Relaxed structures from a DFT study of an O vacancy near the interface of orthorhombic HfO2(100) on amorphous Al2O3

They can include metastable forms and reference structures, such as a clean host or a free molecule. Learned potentials proposed many of the starting structures, and made any amorphous part.

A periodic cell (Al54Hf50O180, charge +1, net moment 1 μB), relaxed in HSE06:
284
Lattice="11.2608 0 0 0.0512 11.2991 0 0 0 24.4026" pbc="T T T"
O 7.086 3.942 0.032
O 6.174 1.588 0.086
O 3.598 8.157 0.129
O 7.474 8.67 0.12
O 4.478 10.74 0.109
O 1.374 3.399 0.155
O 4.674 4.467 0.236
O 8.582 6.09 0.155
O 10.04 10.044 0.371
O 8.968 2.184 0.51
O 11.084 6.444 0.533
O 1.809 10.951 0.553
Hf 6.389 11.06 0.926
Hf 4.127 6.358 1.049
Hf 1.899 1.66 1.11
Hf 8.833 4.235 1.126
Hf 11.051 8.313 1.204
Hf 1.064 5.055 1.409
Hf 9.826 0.62 1.517
Hf 5.526 3.026 1.457
Hf 7.512 7.179 1.486
Hf 3.236 9.696 1.472
O 3.756 1.794 1.841
O 8.132 10.901 1.967
O 10.6 4.024 2.093
O 1.516 8.588 2.099
O 5.9 6.13 2.219
O 9.411 7.899 2.397
O 0.414 1.135 2.456
O 7.306 3.395 2.547
O 2.796 5.619 2.517
O 5.071 10.185 2.49
O 6.048 1.207 2.682
O 3.845 7.961 2.728
O 1.628 3.366 2.769
O 8.341 5.642 2.775
O 10.523 10.207 2.817
O 0.4 6.387 3.117
O 7.069 8.498 3.108
O 9.395 1.726 3.235
O 4.887 3.909 3.234
O 2.65 10.879 3.198
Hf 4.334 0.645 3.715
Hf 8.739 9.607 3.663
Hf 11.113 2.866 3.764
Hf 6.586 5.1 3.841
Hf 2.116 7.397 3.777
Hf 0.756 10.824 4
Hf 7.54 1.824 4.057
Hf 3.068 4.064 4.093
Hf 9.848 6.343 4.058
Hf 5.3 8.617 4.092
O 7.694 11.054 4.629
O 3.162 1.995 4.662
O 9.993 4.319 4.665
O 5.45 6.573 4.691
O 1.034 8.878 4.695
O 0.321 1.228 5.111
O 2.425 5.809 5.108
O 9.194 8.093 5.067
O 6.937 3.521 5.173
O 4.613 10.372 5.159
O 5.796 1.288 5.343
O 1.3 3.564 5.382
O 8.08 5.811 5.355
O 3.567 8.066 5.37
O 10.355 10.349 5.393
O 8.866 2.03 5.802
O 4.322 4.27 5.839
O 11.103 6.587 5.797
O 6.582 8.835 5.804
Hf 1.956 1.888 6.424
Hf 8.731 4.073 6.387
Hf 4.232 6.311 6.38
Hf 10.975 8.621 6.382
Hf 6.498 10.863 6.378
Hf 9.956 0.607 6.716
Hf 5.494 2.856 6.731
Hf 0.964 5.159 6.709
Hf 7.746 7.396 6.699
Hf 3.32 9.598 6.772
O 6.067 6.232 7.244
O 3.785 1.697 7.285
O 10.556 3.977 7.295
O 1.543 8.581 7.298
O 8.298 10.784 7.298
O 0.497 1.106 7.687
O 7.266 3.398 7.742
O 2.739 5.665 7.692
O 9.516 7.933 7.738
O 5.076 10.154 7.804
O 6.137 1.142 8.005
O 1.636 3.379 8.015
O 8.435 5.652 7.955
O 3.903 7.935 7.969
O 10.625 10.166 7.999
O 0.402 6.276 8.441
O 7.179 8.473 8.447
O 2.7 10.785 8.413
O 9.401 1.753 8.47
O 4.911 3.965 8.47
Hf 4.395 0.578 9.025
Hf 11.078 2.859 9.025
Hf 6.625 5.132 8.986
Hf 2.129 7.354 8.992
Hf 8.839 9.674 9.058
Hf 9.857 6.367 9.339
Hf 0.85 10.765 9.279
Hf 7.596 1.836 9.409
Hf 3.121 3.996 9.363
Hf 5.403 8.537 9.407
O 5.362 6.496 9.807
O 3.2 1.956 9.911
O 0.953 8.766 9.906
O 10.042 4.339 9.977
O 7.7 11.112 9.957
O 2.453 5.723 10.219
O 0.219 1.198 10.251
O 7.001 3.578 10.326
O 9.275 8.094 10.393
O 8.044 5.86 10.512
O 4.734 10.306 10.479
O 3.527 8.033 10.626
O 10.288 10.392 10.595
O 5.729 1.338 10.682
O 1.314 3.47 10.686
O 6.752 8.858 10.996
O 8.862 2.02 11.143
O 2.116 10.887 11.142
O 4.346 4.226 11.202
O 11.079 6.588 11.167
Hf 1.873 1.561 11.486
Hf 8.597 4.142 11.628
Hf 4.092 6.263 11.603
Hf 11.023 8.714 11.627
Hf 6.494 10.82 11.682
Hf 0.801 5.03 11.885
Hf 7.854 7.383 11.945
Hf 3.384 9.509 12.091
Hf 9.969 0.606 12.156
Hf 5.32 2.729 12.201
O 5.89 6.796 12.321
O 10.405 4.09 12.633
O 3.401 1.962 12.722
O 2.368 5.898 12.704
O 8.397 10.633 12.675
O 1.502 8.502 12.755
O 0.4 1.628 12.889
O 7.097 3.376 12.935
O 8.302 5.682 13.068
O 9.651 8.058 13.095
O 5.198 9.779 13.143
O 11.072 10.31 13.077
O 6.095 0.925 13.18
O 3.809 7.687 13.386
O 7.368 8.214 13.815
O 9.4 1.938 13.888
Al 10.933 2.955 13.923
O 1.366 3.857 13.869
Al 5.611 7.759 13.869
O 2.859 10.41 13.867
Al 2.109 7.133 14.017
O 4.411 3.769 14.101
Al 8.644 9.475 14.057
Al 2.883 2.879 14.153
Al 1.192 9.883 14.171
Al 7.899 2.714 14.34
O 0.322 6.34 14.419
Al 7.664 5.724 14.716
Al 10.153 7.332 14.707
Al 6.372 0.339 14.81
O 5.911 6.056 14.77
Al 4.194 9.92 14.983
Al 4.464 5.138 15.174
O 7.753 10.521 15.236
O 2.754 5.791 15.321
O 1.581 8.394 15.258
O 8.069 4.126 15.391
Al 0.974 4.941 15.374
O 10.003 9.026 15.365
O 6.961 1.819 15.474
O 2.33 2.105 15.527
O 5.241 8.495 15.457
O 10.773 3.847 15.559
O 0.769 10.947 15.606
O 8.902 6.576 15.705
O 5.044 11.29 15.777
Al 1.658 0.902 16.489
O 3.215 9.919 16.497
Al 9.344 3.979 16.632
Al 10.97 9.935 16.562
O 4.427 4.861 16.926
Al 2.201 8.612 16.92
Al 8.172 10.272 16.933
Al 6.09 8.115 16.965
Al 7.294 1.99 17.168
O 1.159 5.222 17.194
O 9.043 2.323 17.25
O 7.824 8.598 17.292
O 6.623 6.435 17.398
O 9.772 10.864 17.424
Al 2.912 5.643 17.454
Al 4.328 10.967 17.466
Al 8.525 6.861 17.635
O 7.263 0.301 17.738
O 0.471 1.386 17.73
O 3.086 7.363 17.741
O 2.79 0.656 17.837
O 0.716 9.145 17.784
O 6.416 3.205 17.915
Al 5.914 4.845 17.89
O 5.322 9.387 17.89
O 8.954 5.064 17.965
Al 10.071 1.202 18.18
O 10.284 7.14 18.233
Al 0.211 5.841 18.569
O 5.028 0.263 19.006
Al 1.639 1.095 19.151
O 3.091 5.339 19.274
Al 0.04 8.32 19.281
Al 6.868 0.102 19.453
O 1.207 6.987 19.466
Al 4.97 9.22 19.579
O 10.134 2.102 19.748
O 1.655 2.846 19.722
O 5.818 4.943 19.652
O 7.941 6.793 19.705
Al 3.043 7.234 19.73
O 10.799 4.729 19.756
O 4.96 7.479 19.849
O 3.195 9.187 19.816
Al 8.993 5.13 19.933
O 8.714 0.169 20.026
O 0.524 11.152 19.956
O 9.785 8.875 20.124
Al 3.03 3.88 20.218
O 4.419 2.83 20.293
O 8.074 3.692 20.3
Al 6.268 6.456 20.326
O 6.396 9.971 20.344
Al 4.426 1.081 20.431
O 6.755 1.623 20.356
Al 0.065 3.193 20.384
Al 6.232 3.376 20.424
O 2.741 0.564 20.507
Al 8.545 1.967 20.621
Al 10.205 10.559 20.644
Al 2.041 10.218 20.732
O 0.814 8.919 20.961
Al 8.858 7.676 21.12
O 9.273 5.979 21.551
O 3.018 7.159 21.797
O 2.503 4.283 21.917
O 4.981 0.309 21.959
O 7.71 8.694 22.035
O 0.199 2.752 22.094
O 6.381 6.249 22.064
Al 6.3 10.263 22.09
O 6.164 3.524 22.249
O 8.679 2.063 22.396
O 0.46 6.33 22.437
Al 0.27 8.086 22.391
O 2.754 10.077 22.416
O 10.254 10.534 22.397
Al 2.12 5.885 22.63
O 5.265 8.877 22.554
Al 3.565 8.531 22.798
Al 1.773 2.974 22.887
O 9.825 7.963 22.9
Al 3.63 0.147 23.099
Al 6.552 7.763 23.098
Al 7.206 2.493 23.329
Al 10.012 5.989 23.27
O 2.715 1.603 23.407
Al 10.136 2.468 23.395
Al 6.017 4.971 23.381
Al 8.809 9.552 23.385
O 7.393 10.841 23.391
O 10.001 4.216 23.771
O 0.815 8.902 23.825
Al 0.258 10.644 23.788
O 11.112 1.099 24.198
O 5.882 6.665 24.317
O 2.419 5.819 24.359

A periodic cell (Al54Hf50O180), relaxed in HSE06:
284
Lattice="11.2608 0 0 0.0512 11.2991 0 0 0 24.4026" pbc="T T T"
O 7.089 3.948 0.043
O 6.178 1.589 0.097
O 3.606 8.152 0.114
O 7.485 8.667 0.116
O 4.487 10.735 0.095
O 1.378 3.402 0.155
O 4.676 4.47 0.239
O 8.588 6.092 0.164
O 10.043 10.048 0.373
O 8.956 2.18 0.501
O 11.087 6.46 0.531
O 1.815 10.956 0.537
Hf 6.393 11.064 0.947
Hf 1.896 1.663 1.116
Hf 8.83 4.235 1.139
Hf 4.132 6.365 1.054
Hf 11.056 8.329 1.217
Hf 1.065 5.064 1.415
Hf 9.841 0.619 1.547
Hf 5.515 3.023 1.466
Hf 7.525 7.19 1.502
Hf 3.244 9.693 1.46
O 3.755 1.794 1.825
O 8.142 10.908 1.972
O 10.601 4.027 2.084
O 1.538 8.558 2.075
O 5.906 6.149 2.226
O 9.425 7.9 2.409
O 0.431 1.148 2.478
O 2.8 5.628 2.519
O 5.08 10.178 2.465
O 7.294 3.398 2.551
O 6.036 1.204 2.692
O 3.86 7.96 2.714
O 1.633 3.383 2.763
O 8.34 5.642 2.782
O 10.548 10.223 2.833
O 0.403 6.361 3.121
O 7.089 8.508 3.112
O 9.383 1.747 3.228
O 4.878 3.923 3.23
O 2.654 10.863 3.163
Hf 4.322 0.627 3.729
Hf 8.781 9.619 3.689
Hf 11.122 2.873 3.767
Hf 6.578 5.101 3.847
Hf 2.123 7.393 3.771
Hf 7.534 1.82 4.065
Hf 3.062 4.071 4.11
Hf 9.855 6.333 4.071
Hf 5.316 8.611 4.084
Hf 0.818 10.832 4.084
O 3.165 2.01 4.631
O 7.688 11.056 4.625
O 9.975 4.307 4.666
O 5.437 6.577 4.697
O 0.97 8.822 4.654
O 0.219 1.254 5.114
O 2.414 5.813 5.119
O 9.187 8.075 5.072
O 4.655 10.355 5.12
O 6.921 3.52 5.172
O 5.781 1.288 5.35
O 1.3 3.534 5.379
O 8.065 5.803 5.359
O 3.545 8.092 5.354
O 10.311 10.33 5.39
O 8.823 2.02 5.818
O 4.325 4.285 5.842
O 11.082 6.557 5.814
O 6.588 8.825 5.805
Hf 1.958 1.761 6.378
Hf 8.715 4.064 6.389
Hf 4.212 6.346 6.389
Hf 10.973 8.613 6.376
Hf 6.485 10.855 6.376
Hf 9.95 0.603 6.709
Hf 5.476 2.86 6.73
Hf 0.962 5.119 6.714
Hf 7.739 7.39 6.699
Hf 3.232 9.689 6.7
O 6.054 6.234 7.25
O 3.776 1.691 7.282
O 10.534 3.968 7.298
O 1.535 8.564 7.283
O 8.285 10.777 7.3
O 0.471 1.112 7.711
O 7.249 3.401 7.747
O 2.736 5.649 7.696
O 9.504 7.929 7.741
O 5.034 10.169 7.768
O 6.132 1.139 8.008
O 1.609 3.384 8.038
O 8.423 5.648 7.96
O 3.89 7.924 7.968
O 10.613 10.161 7.996
O 0.397 6.268 8.443
O 7.16 8.481 8.444
O 2.688 10.774 8.45
O 9.383 1.749 8.472
O 4.899 3.955 8.479
Hf 4.381 0.574 9.015
Hf 11.074 2.85 9.019
Hf 6.607 5.131 8.986
Hf 2.127 7.358 8.975
Hf 8.826 9.671 9.048
Hf 3.095 3.996 9.349
Hf 9.853 6.362 9.331
Hf 0.832 10.77 9.273
Hf 7.583 1.836 9.402
Hf 5.368 8.539 9.375
O 5.353 6.498 9.812
O 3.19 1.952 9.912
O 0.944 8.766 9.9
O 10.036 4.338 9.982
O 7.695 11.112 9.957
O 2.441 5.725 10.221
O 0.2 1.194 10.274
O 6.985 3.575 10.335
O 9.267 8.09 10.39
O 8.032 5.857 10.513
O 4.728 10.302 10.472
O 3.516 8.035 10.628
O 10.277 10.387 10.592
O 5.72 1.332 10.679
O 1.31 3.466 10.698
O 6.735 8.853 10.995
O 8.851 2.022 11.148
O 4.337 4.229 11.21
O 11.07 6.588 11.17
O 2.105 10.884 11.157
Hf 1.874 1.56 11.487
Hf 8.595 4.142 11.623
Hf 4.085 6.262 11.598
Hf 11.018 8.711 11.617
Hf 6.492 10.815 11.671
Hf 0.798 5.032 11.878
Hf 7.841 7.385 11.934
Hf 9.973 0.609 12.141
Hf 3.379 9.511 12.084
Hf 5.322 2.731 12.183
O 5.883 6.788 12.327
O 10.404 4.092 12.635
O 3.403 1.962 12.722
O 2.361 5.899 12.708
O 8.395 10.633 12.666
O 1.494 8.502 12.757
O 0.401 1.626 12.896
O 7.091 3.381 12.937
O 8.303 5.684 13.068
O 9.644 8.058 13.091
O 11.063 10.307 13.076
O 6.098 0.924 13.172
O 5.191 9.781 13.151
O 3.805 7.688 13.392
O 7.363 8.216 13.81
O 9.399 1.938 13.887
Al 10.931 2.954 13.92
O 1.366 3.857 13.875
Al 5.608 7.757 13.868
O 2.854 10.409 13.868
Al 2.104 7.136 14.015
Al 8.645 9.475 14.043
O 4.407 3.77 14.109
Al 2.883 2.878 14.152
Al 1.187 9.881 14.163
Al 7.897 2.711 14.332
O 0.317 6.341 14.425
Al 7.662 5.716 14.71
Al 10.143 7.328 14.7
Al 6.373 0.333 14.798
O 5.912 6.054 14.777
Al 4.195 9.918 14.973
Al 4.461 5.138 15.176
O 7.754 10.516 15.229
O 2.752 5.793 15.328
O 1.576 8.395 15.259
O 8.07 4.121 15.39
Al 0.971 4.94 15.372
O 9.999 9.021 15.364
O 6.965 1.81 15.468
O 2.332 2.1 15.526
O 5.242 8.492 15.459
O 10.773 3.844 15.562
O 0.766 10.943 15.604
O 8.895 6.574 15.704
O 5.047 11.286 15.773
Al 1.653 0.899 16.485
O 3.22 9.916 16.494
Al 9.343 3.972 16.633
Al 10.971 9.928 16.557
O 4.425 4.864 16.929
Al 2.203 8.613 16.917
Al 8.174 10.267 16.924
Al 6.089 8.113 16.966
Al 7.296 1.985 17.16
O 1.156 5.22 17.195
O 9.043 2.317 17.256
O 7.824 8.595 17.292
Al 2.909 5.645 17.45
O 6.622 6.434 17.407
O 9.772 10.857 17.42
Al 4.33 10.966 17.461
Al 8.526 6.857 17.633
O 7.264 0.296 17.73
O 0.467 1.381 17.729
O 3.085 7.364 17.742
O 2.787 0.652 17.833
O 0.718 9.145 17.784
O 6.418 3.207 17.893
Al 5.912 4.842 17.893
O 5.324 9.387 17.893
O 8.962 5.063 17.965
Al 10.066 1.191 18.191
O 10.283 7.143 18.23
Al 0.207 5.841 18.567
O 5.031 0.276 18.996
Al 1.637 1.094 19.147
O 3.092 5.338 19.273
Al 0.04 8.321 19.28
Al 6.868 0.106 19.445
O 1.206 6.986 19.463
Al 4.976 9.213 19.582
O 1.659 2.847 19.72
O 5.823 4.935 19.656
O 7.947 6.789 19.709
Al 3.043 7.231 19.732
O 10.14 2.109 19.751
O 10.803 4.732 19.761
O 4.966 7.472 19.847
O 3.201 9.184 19.816
Al 8.997 5.133 19.941
O 8.727 0.175 20.007
O 0.524 11.152 19.953
O 9.786 8.876 20.124
Al 3.033 3.88 20.22
O 4.422 2.831 20.303
O 8.077 3.695 20.302
Al 6.273 6.45 20.328
O 6.398 9.979 20.342
Al 4.425 1.08 20.428
O 6.763 1.625 20.35
Al 0.071 3.197 20.389
Al 6.237 3.375 20.449
O 2.742 0.562 20.497
Al 8.552 1.972 20.622
Al 10.208 10.56 20.646
Al 2.044 10.217 20.729
O 0.816 8.919 20.959
Al 8.865 7.677 21.13
O 9.277 5.978 21.558
O 3.019 7.158 21.788
O 2.502 4.287 21.915
O 4.981 0.308 21.953
O 7.71 8.695 22.031
O 0.203 2.754 22.098
O 6.385 6.244 22.065
Al 6.302 10.264 22.092
O 6.181 3.515 22.265
O 8.69 2.062 22.392
O 0.463 6.334 22.437
Al 0.272 8.09 22.395
O 2.762 10.076 22.407
O 10.257 10.545 22.396
O 5.27 8.871 22.541
Al 2.123 5.888 22.634
Al 3.572 8.53 22.79
Al 1.776 2.978 22.892
O 9.825 7.97 22.889
Al 3.631 0.148 23.1
Al 6.558 7.761 23.101
Al 10.016 5.991 23.285
O 2.719 1.606 23.394
Al 7.235 2.488 23.361
Al 10.139 2.47 23.405
Al 6.022 4.969 23.392
Al 8.808 9.558 23.391
O 7.396 10.842 23.388
O 10.001 4.218 23.775
O 0.815 8.911 23.821
Al 0.26 10.651 23.794
O 11.114 1.106 24.213
O 5.887 6.664 24.318
O 2.423 5.821 24.359

A periodic cell (Al54Hf50O180, charge -1, net moment 1 μB), relaxed in HSE06:
284
Lattice="11.2608 0 0 0.0512 11.2991 0 0 0 24.4026" pbc="T T T"
O 6.174 1.588 0.112
O 7.087 3.954 0.063
O 3.607 8.151 0.104
O 7.494 8.653 0.108
O 4.486 10.73 0.085
O 1.379 3.407 0.155
O 4.672 4.467 0.242
O 8.591 6.09 0.168
O 10.035 10.053 0.363
O 8.926 2.176 0.476
O 11.084 6.47 0.53
O 1.811 10.961 0.535
Hf 6.378 11.073 0.978
Hf 1.887 1.669 1.125
Hf 4.135 6.37 1.057
Hf 8.825 4.236 1.155
Hf 11.053 8.344 1.225
Hf 1.058 5.066 1.423
Hf 5.497 3.018 1.48
Hf 7.536 7.193 1.515
Hf 3.243 9.691 1.458
Hf 9.84 0.622 1.557
O 3.742 1.791 1.819
O 8.14 10.916 1.971
O 10.602 4.001 2.073
O 1.55 8.53 2.05
O 5.916 6.153 2.226
O 9.434 7.897 2.418
O 5.075 10.171 2.448
O 0.428 1.158 2.483
O 2.802 5.628 2.518
O 7.288 3.389 2.556
O 6.009 1.199 2.712
O 3.87 7.95 2.694
O 1.633 3.391 2.766
O 8.345 5.637 2.785
O 10.558 10.221 2.809
O 0.405 6.323 3.121
O 7.098 8.511 3.109
O 9.373 1.744 3.228
O 4.874 3.936 3.229
O 2.645 10.828 3.175
Hf 8.796 9.625 3.708
Hf 4.295 0.6 3.777
Hf 11.131 2.863 3.775
Hf 2.132 7.375 3.759
Hf 6.576 5.097 3.852
Hf 7.521 1.805 4.074
Hf 3.062 4.077 4.125
Hf 9.868 6.329 4.09
Hf 5.324 8.593 4.078
Hf 0.812 10.799 4.132
O 3.171 2.039 4.623
O 0.908 8.762 4.595
O 7.652 11.052 4.612
O 9.972 4.294 4.661
O 5.431 6.571 4.698
O 0.212 1.241 5.127
O 2.407 5.812 5.129
O 9.182 8.061 5.077
O 4.7 10.314 5.087
O 6.919 3.512 5.172
O 3.523 8.099 5.324
O 10.211 10.334 5.334
O 5.758 1.285 5.376
O 1.303 3.518 5.389
O 8.062 5.793 5.36
O 8.82 2.01 5.818
O 4.337 4.303 5.843
O 11.071 6.539 5.827
O 6.598 8.806 5.809
Hf 1.984 1.712 6.371
Hf 8.717 4.055 6.385
Hf 4.205 6.373 6.395
Hf 10.996 8.649 6.36
Hf 6.464 10.836 6.378
Hf 3.112 9.733 6.646
Hf 9.961 0.595 6.701
Hf 5.476 2.878 6.739
Hf 0.962 5.111 6.721
Hf 7.757 7.387 6.699
O 6.058 6.237 7.25
O 3.77 1.787 7.334
O 10.524 3.958 7.298
O 1.539 8.441 7.273
O 8.274 10.776 7.298
O 0.468 1.13 7.729
O 2.749 5.63 7.702
O 9.516 7.937 7.75
O 7.255 3.405 7.752
O 5.013 10.183 7.773
O 6.127 1.148 8.013
O 8.428 5.651 7.961
O 3.9 7.909 7.967
O 10.606 10.167 7.987
O 1.588 3.401 8.063
O 7.158 8.484 8.446
O 2.657 10.798 8.422
O 9.379 1.741 8.472
O 4.915 3.976 8.496
O 0.401 6.229 8.467
Hf 4.378 0.573 8.994
Hf 11.069 2.853 9.018
Hf 6.608 5.145 8.985
Hf 2.131 7.347 8.967
Hf 8.819 9.671 9.034
Hf 3.095 3.989 9.335
Hf 9.856 6.37 9.323
Hf 5.351 8.552 9.349
Hf 0.815 10.785 9.269
Hf 7.58 1.841 9.394
O 5.359 6.509 9.821
O 3.193 1.949 9.928
O 0.941 8.772 9.887
O 10.031 4.341 9.988
O 7.694 11.116 9.957
O 2.449 5.712 10.227
O 0.188 1.198 10.295
O 6.988 3.579 10.338
O 9.265 8.095 10.393
O 8.034 5.863 10.516
O 4.719 10.309 10.474
O 3.514 8.038 10.63
O 10.274 10.39 10.586
O 5.721 1.334 10.675
O 1.312 3.461 10.709
O 6.727 8.857 10.998
O 8.849 2.027 11.152
O 4.344 4.233 11.221
O 11.076 6.596 11.172
O 2.101 10.883 11.156
Hf 1.881 1.562 11.489
Hf 8.599 4.148 11.618
Hf 4.091 6.263 11.593
Hf 11.02 8.714 11.604
Hf 6.496 10.817 11.659
Hf 0.806 5.037 11.869
Hf 7.838 7.392 11.926
Hf 9.981 0.616 12.127
Hf 3.381 9.516 12.076
Hf 5.328 2.731 12.169
O 5.885 6.786 12.335
O 10.411 4.099 12.636
O 3.408 1.963 12.729
O 2.364 5.904 12.712
O 8.399 10.639 12.66
O 1.494 8.505 12.757
O 0.407 1.626 12.905
O 7.09 3.39 12.938
O 8.31 5.69 13.069
O 9.646 8.063 13.088
O 11.061 10.309 13.073
O 6.104 0.926 13.166
O 5.192 9.786 13.163
O 3.806 7.695 13.398
O 7.366 8.221 13.809
O 9.403 1.944 13.886
Al 10.935 2.957 13.917
O 1.371 3.86 13.882
Al 5.612 7.763 13.868
O 2.853 10.414 13.865
Al 2.106 7.143 14.011
Al 8.652 9.478 14.03
O 4.408 3.771 14.123
Al 2.887 2.878 14.156
Al 1.187 9.883 14.154
Al 7.898 2.711 14.324
O 0.316 6.346 14.434
Al 7.664 5.712 14.706
Al 10.136 7.327 14.691
Al 6.376 0.329 14.787
O 5.916 6.056 14.786
Al 4.201 9.919 14.962
Al 4.463 5.143 15.18
O 7.759 10.514 15.222
O 2.754 5.8 15.337
O 1.577 8.4 15.259
O 8.075 4.117 15.39
Al 0.972 4.943 15.371
O 9.999 9.018 15.363
O 6.973 1.804 15.46
O 2.332 2.103 15.532
O 5.247 8.493 15.464
O 10.776 3.843 15.565
O 0.767 10.943 15.601
O 8.892 6.574 15.704
O 5.053 11.287 15.769
Al 1.646 0.9 16.484
O 3.227 9.915 16.489
Al 9.346 3.963 16.634
Al 10.974 9.924 16.55
O 4.426 4.869 16.935
Al 2.207 8.616 16.913
Al 8.178 10.263 16.915
Al 6.091 8.113 16.968
Al 7.3 1.981 17.15
O 1.158 5.22 17.197
O 9.046 2.309 17.266
O 7.824 8.594 17.292
Al 2.909 5.651 17.447
O 6.624 6.434 17.416
O 9.775 10.849 17.414
Al 4.333 10.967 17.456
Al 8.529 6.854 17.627
O 7.263 0.291 17.719
O 0.459 1.376 17.732
O 3.087 7.368 17.744
O 2.784 0.648 17.828
O 0.723 9.147 17.782
O 6.422 3.209 17.869
Al 5.914 4.84 17.897
O 5.327 9.388 17.899
O 8.974 5.062 17.964
Al 10.059 1.176 18.211
O 10.285 7.148 18.226
Al 0.206 5.844 18.563
O 5.034 0.292 18.987
Al 1.636 1.096 19.143
O 3.096 5.34 19.274
Al 0.042 8.324 19.278
Al 6.868 0.114 19.435
O 1.207 6.988 19.459
Al 4.984 9.209 19.588
O 1.666 2.85 19.716
O 5.828 4.926 19.662
O 7.953 6.785 19.712
Al 3.045 7.231 19.735
O 10.152 2.122 19.756
O 10.809 4.74 19.765
O 4.974 7.468 19.846
O 3.208 9.183 19.818
Al 9.003 5.137 19.947
O 0.525 11.152 19.948
O 8.748 0.189 19.969
O 9.786 8.879 20.12
Al 3.039 3.884 20.223
O 6.775 1.628 20.344
O 4.428 2.833 20.318
O 8.081 3.701 20.303
Al 6.28 6.444 20.332
O 6.401 9.991 20.34
Al 4.424 1.081 20.427
Al 0.082 3.206 20.393
O 2.742 0.562 20.487
Al 6.245 3.375 20.479
Al 8.561 1.981 20.619
Al 10.212 10.56 20.642
Al 2.047 10.217 20.727
O 0.817 8.921 20.955
Al 8.871 7.678 21.138
O 9.282 5.978 21.564
O 3.019 7.16 21.783
O 4.977 0.308 21.948
O 2.505 4.294 21.915
O 7.706 8.693 22.024
O 0.212 2.762 22.099
O 6.389 6.235 22.066
Al 6.299 10.268 22.097
O 6.205 3.501 22.287
O 8.704 2.06 22.384
O 0.465 6.34 22.437
Al 0.273 8.094 22.395
O 2.764 10.078 22.401
O 10.257 10.556 22.389
O 5.272 8.866 22.529
Al 2.124 5.894 22.64
Al 3.575 8.533 22.787
Al 1.783 2.985 22.898
O 9.823 7.977 22.878
Al 3.63 0.151 23.102
Al 6.56 7.756 23.103
Al 10.019 5.993 23.299
O 2.718 1.608 23.383
Al 7.275 2.479 23.409
Al 10.144 2.474 23.405
Al 6.024 4.961 23.406
Al 8.8 9.562 23.395
O 7.394 10.841 23.388
O 10.001 4.219 23.778
O 0.811 8.921 23.816
Al 0.254 10.66 23.795
O 11.108 1.114 24.216
O 5.883 6.661 24.315
O 2.422 5.824 24.361
